Calculated properties

When Nb$_{3}$Se$_{8}$Te in C2/m is calculated with r2SCAN+D3(BJ) (remark: doubtful: the cell and its end members may not have kept one structure), the mixing energy relative to TeSe$_{2}$ and NbSe$_{2}$ in the C2/m structure is 61.65 meV per atom.